a-Y0.86La0.08Al0.06O1.5 by DFT (r2SCAN) (remark: a learned potential made the glass) → static k value 17.679